## Al<sub>7</sub>GaN<sub>8</sub> (Cm), Mn substituting for Al (Mn<sub>Al</sub>), an ordered alloy, on the 4b site with 4 N neighbours at a mean 1.89 Å
HSE06 results
remark: less sure for a partly filled d or f shell; the host's gap may be too narrow; this method missed its lab check
double donor level (+2/+1) above E<sub>v</sub>: 0.65 eV
double donor level (+2/+1) below E<sub>c</sub>: 4.58 eV
donor level (+1/0) above E<sub>v</sub>: 1.19 eV
donor level (+1/0) below E<sub>c</sub>: 4.03 eV
acceptor level (0/-1) above E<sub>v</sub>: 2.26 eV
acceptor level (0/-1) below E<sub>c</sub>: 2.97 eV

## individual Sn atom on the (0001) surface of Os
transition-state theory on RPBE with r²SCAN+rVV10's prefactor results
remark: the same calculation in r2SCAN+rVV10 missed its lab check on barriers; only a scale, as the barrier is under 3 kT
per-path rate constant for hopping in the lowest-barrier direction at 250 °C: 1.6e+11 s⁻¹
per-path rate constant for hopping in the lowest-barrier direction at 400 °C: 2.7e+11 s⁻¹

## layered hexagonal AlN alloyed with Sr and Sn (12.5% and 12.5% of the cation sublattice, respectively), flat layers imposed, stress-free, one quasi-random Al36Sr6Sn6N48 cell
r²SCAN results
remark: the same calculation in HSE06 missed its lab check
computed band-gap energy (counting any defect levels): 1.82 eV

## Si(CH<sub>3</sub>)<sub>2</sub>(OH)-OSiH<sub>3</sub> + H2O reaction (aqueous, NH<sub>3</sub>-assisted, Si-O cleavage, low-k OSG cluster model), 3 further explicit waters, etchant at 1 mol/L, associative path
r²SCAN-D4/SMD//B3LYP-D4 results
remark: this method missed its lab check; in ωB97M-V/SMD it lies below a neighboring minimum, so is no barrier from that side
Gibbs energy of activation for TS1 measured from the separated reactants (Si-O formation and H transfer, 25 °C): 69.1 kJ/mol

## clean W(110), O atom (in C4O4W; bonded to C, and to 2 W of the surface) of the adsorbed product of the step W(CO)5* → W(CO)4* + CO* (earlier: W(CO)6 dissociates at its bond to CO), coverage 0.88 per nm²
r²SCAN on r²SCAN+rVV10 geometries results
remark: the product may have lower forms
ground-state partial charge on O from Bader analysis: -1.10 e
Bader charge on O in the core-hole state, including the charge of the hole: -0.74 e
number of electrons gained by the adsorbate on core-hole formation from Bader analysis, which overestimates the charge transfer: 0.84

## a-Ga-Zn-O (cation ratio Ga:Zn = 1:2), O atom (neighbours Ga at 1.86 Å (which has 4 O), Zn at 2.01 Å (3 O), Zn at 2.05 Å (4 O), Zn at 2.15 Å (4 O); 2.57 Å from the defect) at an O vacancy with one H 3.9 Å away (charge -1; as H on metal; the missing O was bonded to 1 Ga and 3 Zn; the metals nearest to the vacant site are Zn at 1.5 Å, Zn at 1.6 Å, Zn at 1.8 Å, Zn at 2.0 Å and Zn at 3.3 Å)
HSE06 ΔSCF on r²SCAN geometries results
remark: not checked against measurements; a learned potential made the glass; metals trap two of the electrons, and in HSE06 such forms are almost never as stable as charge +1; without the cell's charged background, about 0.2 eV higher per unit of positive charge
oxygen 1s core-level binding energy minus its mean value in the film without defects: 0.14 eV

## β-Si<sub>3</sub>N<sub>4</sub>(0001) (NH<sub>2</sub>: 6.0 nm⁻², NH: 6.0 nm⁻²), band of the rock of NH2 bonded to Si (the 2nd highest in wavenumber of 3 such; one mode per cell) at the reacting site before the step N-H* + N-Hf(NH2)3* → (N)2Hf(NH2)2* + NH3 (earlier: HfCl4 binds at N-H and loses Cl as HCl, then NH3 replaces the grafted group's Cl with NH2, releasing HCl (three times)), 1.5 nm² cell
rev-vdW-DF2 results
remark: not checked against measurements
per-cell infrared absorption intensity for light polarized normal to the surface: 2.1 km/mol

## cleavage of the Ge–Ge bond in Ge(GeH<sub>3</sub>)(OH)F-GeH<sub>3</sub> (Ge cluster model) by HF in aqueous solution, 3 further explicit waters, etchant at 1 mol/L, associative path
PBE0-D3(BJ)/SMD//B3LYP-D4 results
remark: this method missed its lab check; the change with temperature is unreliable; ωB97M-V's barriers for Ge and SiGe are far above those from measured etch rates
log10 of the pseudo-first-order Eyring rate constant per bond in s⁻¹ at 80 °C and 1 mol/L etchant: -9.4

## the gas-phase oxidative addition Mo(CH2CHCHCH2)2 + SiH4 → MoH(CH2CHCHCH2)2(SiH3)
collision theory for hard spheres 5 Å across results
remark: not checked against measurements; no saddle was found, and the real rate may be far lower; needs a change of spin, so may be far slower; another path, which needs no crossing of spins, may set the rate; may be far slower at low pressure
singlet-channel upper bound on log₁₀[k<sub>∞</sub>(100 °C)/(cm³ molecule⁻¹ s⁻¹)]: -9.4
singlet-channel upper bound on log₁₀[k<sub>∞</sub>(200 °C)/(cm³ molecule⁻¹ s⁻¹)]: -9.3
singlet-channel upper bound on log₁₀[k<sub>∞</sub>(300 °C)/(cm³ molecule⁻¹ s⁻¹)]: -9.3
singlet-channel upper bound on log₁₀[k<sub>∞</sub>(400 °C)/(cm³ molecule⁻¹ s⁻¹)]: -9.2

## amorphous In-Ga oxide (In:Ga = 1:2), Ga atom (neighbours O at 1.81, 1.84, 1.86 and 1.90 Å; nearest metal Ga at 2.70 Å; 3.43 Å from the defect) at an O vacancy (charge +2; the missing O was bonded to 1 In and 2 Ga; nearest metals Ga at 2.1 Å, In at 2.1 Å, Ga at 2.2 Å, Ga at 2.6 Å and Ga at 3.4 Å)
HSE06 on r²SCAN geometries results
remark: such values missed their lab check; a learned potential made the glass
⁷¹Ga quadrupole coupling constant (C_Q): 30.0 MHz
quadrupole asymmetry parameter η: 0.30

## 4H-SiC, complex of vanadium substituting for Si and F in an interstitial position, 4H polytype, charge -2, spin 1, on the hexagonal site of Si, about Cs symmetry, nucleus: V with 1 F at 1.92 Å and 4 C at 2.03 to 2.09 Å, part of the defect and with the most spin
HSE06 results
remark: transition-metal guests' couplings missed their lab check; the orbital term is left out, and may be large
⁵¹V isotropic HFCC: -75.7 MHz
axial anisotropy (A<sub>∥</sub> − A<sub>iso</sub>)/2 of the ⁵¹V hyperfine tensor: 7.98 MHz

## monoclinic HfO2 (P21/c), Sn on Hf's site next to Sr on Hf's site, charge -2, atom: Sr with 7 O at 2.29 to 2.49 Å, part of the defect
r²SCAN ΔSCF results
remark: such values missed their lab check, which had only other elements
Sr 3d core-level shift with respect to Sr_Hf in the -2 charge state: 0.11 eV
initial-state term of ΔE<sub>B</sub>(Sr 3d) (reference: Sr on the Hf site, defect charge -2): 0.10 eV
final-state screening term in ΔE<sub>B</sub>(Sr 3d) relative to Sr_Hf(q = -2): 0.01 eV

## Pd<sub>2</sub>Si (P-62m), Cu solute, rich limits set by the pure elements or spontaneous vacancies, ignoring other compounds
r²SCAN results
remark: this method missed its lab check
equilibrium activation energy for diffusion by the Pd vacancy mechanism, relative to its most stable site (Pd-rich limit): 3.85 eV
equilibrium E<sub>a</sub> for Pd-vacancy-assisted diffusion from the ground-state site, Si-rich: 1.41 eV

## 0°-aligned CdCl<sub>2</sub>-on-HfSe<sub>2</sub> heterobilayer shifting laterally from AbC AbC to AbC BcA registry, sites lettered from the bottom, anions in capitals, strained to a common lattice
LDA results
remark: not checked against measurements
maximum restoring shear stress for interlayer sliding away from AbC AbC stacking: 332 MPa

## amorphous SiO2 with 4.1 OH per nm², C atom (in a molecule with no bond to the surface; bonded to 3 H and N) of intact adsorbed MeNH2, coverage 0.69 per nm²
PBEsol ΔSCF on r²SCAN+rVV10 geometries results
remark: not checked against measurements; one small patch, and a learned potential made the glass; the surface is metastable, as it has a lower form
core-level C 1s binding-energy shift (relative to C bonded to 3 H and N in gaseous MeNH2): 0.07 eV

## a-Ga-Zn-O (cation ratio Ga:Zn = 2:1), O atom (bonded to 2 Ga and 1 Zn; 3.23 Å from the defect) at interstitial H (charge -1; as H on metal; nearest metals Ga at 1.6 Å, Ga at 2.5 Å, Zn at 2.6 Å, Ga at 2.9 Å and Ga at 3.1 Å)
r²SCAN results
remark: not checked against measurements; a learned potential made the glass; usually not the lowest form at this charge; without the cell's charged background, about 0.2 eV higher per unit of positive charge; with the core hole its sign may differ
initial-state ΔBE(O 1s) vs. the O mean in the defect-free film: -0.53 eV
initial-state O 1s core-level shift (CLS) from the same atom's binding energy in the pristine structure: 0.07 eV

## Ge•(Si₂Ge) dangling bond near the relaxed Si<sub>0.25</sub>Ge<sub>0.75</sub>(001)/SiO<sub>2</sub> boundary, 0.9 Å into the Si0.25Ge0.75 from interface 1, total charge 0, reaction: Ge• + H2 → Ge-H + H
r²SCAN results
remark: one path at one site in one model; the same calculation in HSE06 missed its lab check
ΔE of reaction, isolated reactants to isolated products: 1.38 eV

## In3AlAs4 (P-43m), interstitial Ar, an ordered alloy
G₀W₀@r²SCAN + r²SCAN+rVV10 relaxation energies results
remark: the carriers may be the host's own; a charge may not be stable; a lower state may be missing; spin-orbit coupling matters here, and is left out; not converged with the cell's size; not checked against measurements
transition level (+2/0) above E<sub>v</sub>: 0.19 eV

## aqueous cleavage of the In-O bond of In(OH)2(H2O)-OGa(OH)2(H2O) (a cluster model of an oxide of In, Ga, Zn or Sn, such as IGZO or ITO) by HF with H3O⁺, 3 further explicit waters, etchant at 1 mol/L, its parts already together, a path on which the metal first binds the new group
ωB97M-V/SMD//B3LYP-D4 results
remark: this method missed its lab check; the metal has fewer neighbors than in many solids, so may react far more easily than its film; the metal may hold too few waters; ωB97M-V's barriers on metals are below measured ones; forms with a further bridge, which can be much lower, were left out
Gibbs free energy barrier at 25 °C (largest rise from the reactants or any preceding minimum): 45.3 kJ/mol
common logarithm of the transition-state theory (TST) rate per bond per second with 1 molar pre-associated etchant at 25 °C: 4.9

## initially bare Si(100), with buckled dimers (p(2×2)), after adding 8.5 F per nm², one impact of a neutral 25 eV Ar atom, incident along the normal, aimed at a point 0.1 Å from the highest Si atom, on a line that passes 0.78 Å from F 1.4 Å above the top and 0.10 Å from Si at the top, slab at 0 K
r²SCAN molecular dynamics results
remark: one trajectory, not a mean
kinetic energy of all atoms neither sputtered nor reflected at the end of the run (539 fs): 6.64 eV
increase in potential energy at the end of the 539 fs run: 10.28 eV
heat carried away to the surrounding material via damping during the entire 539 fs simulation: 7.94 eV

## Ru_n (n = 6) on a fluorinated α-Al<sub>2</sub>O<sub>3</sub>(0001) slab with 15.3 bridging F per nm², lowest form found, unreacted with the surface
r²SCAN+rVV10 results
remark: this method missed its lab check
E<sub>b</sub> = [n E<sub>adatom</sub>/slab − E<sub>cluster</sub>/slab − (n − 1) E<sub>slab</sub>]/n: 3.14 eV
E_(N−1) + E<sub>1</sub> − E<sub>N</sub> (adsorbed clusters and isolated adatom): 4.57 eV
energy per metal atom referenced to the bulk phase of the metal: 3.36 eV
binding energy per atom relative to free atoms (positive = bound): 3.31 eV
energy to split into supported clusters of 4 and 2 atoms: 5.79 eV
energy to split into supported clusters of 3 and 3 atoms: 5.74 eV

## VC (Fm-3m), mode I cleavage on (110), cut between atomic planes 1.47 Å apart, with V and C outermost on both sides
r²SCAN results
bonds cut per unit area of the cleavage plane: 32.9 per nm²

## Co on the Si sublattice at the (101) twin in C54 TiSi<sub>2</sub>, 1.24 solute atoms per nm², with a the shortest axis and c the longest
PBEsol + Landauer transport results
remark: the same calculation in r2SCAN missed its lab check on pure metals' clean boundaries; what a magnetic solute adds depends strongly on the functional; the functionals differ on the solute's moment; may not be converged
added area-specific resistance vs. the undoped boundary: 0.157 fΩ m²
RA: 1.13 fΩ m²
1 − T̄ (T̄ = mean electron transmission probability): 42.0 %
areal Landauer conductance: 0.3729 ×10¹⁵ S/m²

## F-43m InSb containing 4.5×10²⁰ cm⁻³ of Mg_In defects (3.12% of In sites), periodic array of neutral dopants, at the undoped r2SCAN+rVV10 lattice, no spin-orbit coupling
HSE06 on r²SCAN geometries results
remark: this method missed its lab check
blue shift of the absorption edge: 0.444 eV
m*<sub>h</sub>,opt: 0.377 m₀
unscreened plasma frequency: 1.28 eV

## Al on the Si site at the tetragonal MoSi<sub>2</sub>(110)‖β-Si<sub>3</sub>N<sub>4</sub>(0001) coincidence interface, one solute atom per 0.53 nm², matched at 3:1 surface cells, rotated by 29.9°, Si3N4 strained by 3.1% and 2.8%
r²SCAN results
remark: this method missed its lab check; an idealized interface, with no sites tried inside the Si3N4; the fracture surfaces are metastable
Rice-Wang change in cleavage work per impurity atom (negative when embrittling), impurity left on the MoSi<sub>2</sub> side of the cleaved interface: -0.13 eV
solute-induced change in the work of separation per unit area, with the solute left on the MoSi<sub>2</sub> fracture surface: -0.04 J/m²

## reaction Si<sub>2</sub>Cl<sub>6</sub>* → SiCl<sub>2</sub>SiCl<sub>3</sub>* + Cl* on Si-terminated tetragonal MoSi<sub>2</sub>(112) precovered with 8.1 CO per nm², 1.24 nm² cell
optB88-vdW//rev-vdW-DF2 results
remark: the same calculation in rev-vdW-DF2 missed its lab check on clean surfaces' barriers; the layer has a lower arrangement that the search missed; the surface itself rearranges; the layer rearranges into a lower form than its reference; may include a further rebuilding of the surface; only an estimate, as no saddle converged
transition-state energy relative to the gas-phase reactant: 0.89 eV

## zinc-blende InAs (F-43m), Cd on In's site, charge -1, no free-carrier scattering, 1e20 defects/cm³
r²SCAN + T-matrix and Boltzmann transport results
remark: this method missed its lab check on dopants that give free carriers; the defect's scattering is probably a little low; the host's gap nearly or wholly closes in this functional
lattice thermal conductivity κ<sub>L</sub> at 300 K including only the force-constant perturbation of the defect: 19.6 W/m·K

## wurtzite AlN (P63mc), Sc on Al's site next to a vacancy of Al, charge 0, spin 3/2, about Cs symmetry, nucleus: Al with 4 N at 1.87 to 1.89 Å, 1.87 Å from the atom with the most spin, mean of 2 alike, the lower in isotropic coupling's size of 2 such
HSE06 results
remark: the isotropic part lacks core polarization
aluminum-27 A-tensor principal value closest to zero: -8.03 MHz
²⁷Al principal hyperfine constant A<sub>ii</sub> (middle in magnitude): -9.10 MHz
largest-magnitude principal component of A(²⁷Al): -9.21 MHz

## a 4-layer stack of GaSe in AbbA BccB CaaC AccA stacking, sites lettered from the bottom, anions in capitals
r²SCAN+rVV10 results
remark: not checked against measurements
interlayer binding energy per interface: 15.02 meV/Å²
electrostatic potential of the top vacuum region relative to the bottom one: -35.7 mV
P_2D (out of plane, positive upward): -0.316 pC/m

## clean Ir(111), band of the in-plane vibration of H bonded to three Ir (the highest in wavenumber of 3 such; 2 modes per cell) at the reacting site after the step SiH3* → SiH2* + H* (earlier: SiH4 dissociates at its bond to H), 1.0 nm² cell
rev-vdW-DF2 results
remark: such values missed their lab check in r2SCAN+rVV10; one H had left the Si atom beforehand, which the equation doesn't show; the product may have lower forms
intensity-weighted ⟨ν̃_harm⟩: 580 cm-1

## non-crystalline In–Ga–Zn oxide with [In]:[Ga]:[Zn] = 3:2:1, In atom (with a share of the trapped electrons; neighbours O at 2.08, 2.13, 2.16 and 2.19 Å; nearest metal In at 2.90 Å; 4.51 Å from the defect) at interstitial H (charge -1; as a hydroxyl; nearest metals Ga at 2.4 Å, In at 2.5 Å, In at 2.8 Å, In at 3.0 Å and In at 3.6 Å)
r²SCAN results
remark: not checked against measurements; a learned potential made the glass; it may ionize in a larger cell; metals trap two of the electrons, and in HSE06 such forms are almost never as stable as charge +1; without the cell's charged background, about 0.2 eV higher per unit of positive charge; with the core hole its sign may differ
initial-state ΔBE(In 1s) vs. the In mean in the defect-free film: 0.31 eV
initial-state In 1s core-level shift (CLS) from the same atom's binding energy in the pristine structure: -0.12 eV

## H atom transfer from adsorbed CH<sub>3</sub>CC to the Al-terminated NiAl(100) surface, leaving CH<sub>2</sub>CC*
harmonic transition-state theory on RPBE//rev-vdW-DF2 results
log10(k<sub>1</sub>/s⁻¹), forward step, T = 200 °C: -0.2
log10(k<sub>1</sub>/s⁻¹), forward step, T = 300 °C: 2.0
log10(k<sub>1</sub>/s⁻¹), forward step, T = 400 °C: 3.6
300 °C reverse rate constant per site at unit coverages, log10(k/s⁻¹): 0.5